When CrB-type calcium monosilicide is calculated with HSE, the lowest optical phonon at the zone centre (negative if imaginary) is 140.7 cm⁻¹.
When AgSn2 (space group Fm-3m, No. 225) (-1.6% biaxial strain in the (111) plane) is calculated with HSEsol, the lowest optical phonon at the zone centre (negative if imaginary) is 80.35 cm⁻¹.
When InGaCdO4 (space group R3m, No. 160) is calculated with GGA-PBEsol, the lowest optical phonon at the zone centre (negative if imaginary) is 65.03 cm⁻¹.
When Au3Cu (space group I4/mmm, No. 139) is calculated with GGA-PBEsol, the lowest optical phonon at the zone centre (negative if imaginary) is 81.21 cm⁻¹.
When Ba4MgZn3Ge4 (space group I-42m, No. 121) is calculated with GGA-PBEsol, the lowest optical phonon at the zone centre (negative if imaginary) is 61.28 cm⁻¹.
When Ti4O5 (space group I4/m, No. 87) is calculated with GGA-PBEsol (remark: doubtful), the lowest optical phonon at the zone centre (negative if imaginary) is 84.10 cm⁻¹.
When CaYPdAg (space group F-43m) is calculated with HSE, the lowest optical phonon at the zone centre (negative if imaginary) is 60.98 cm⁻¹.
We ran GGA-PBEsol on PdAu2 (space group C2/m, No. 12) and found that its lowest optical phonon at the zone centre (negative if imaginary) is 82.93 cm⁻¹.
When Sr2Au4ZnAgAl4 (space group C2/m) (at 2 GPa) is calculated with r²SCAN, the lowest optical phonon at the zone centre (negative if imaginary) is 46.81 cm⁻¹.
We ran r²SCAN on FrAgCu2Se2 (space group C2/m) (-2% biaxial strain in the (010) plane) and found that its lowest optical phonon at the zone centre (negative if imaginary) is 44.02 cm⁻¹, its mean electronic relative permittivity is 4.880 and its long-wavelength refractive index (mean over directions) is 2.209.
When ordered FeSn0.5Ge0.5 (space group Fm-3m, No. 225) (on the lattice of Fe2AlGe) is calculated with r²SCAN, the lowest optical phonon at the zone centre (negative if imaginary) is 241.5 cm⁻¹.
When Li3OI (space group Pm-3m, No. 221) is calculated with PET-MAD-S 1.6 (machine-learned potential), the lowest optical phonon at the zone centre (negative if imaginary) is 164.9 cm⁻¹.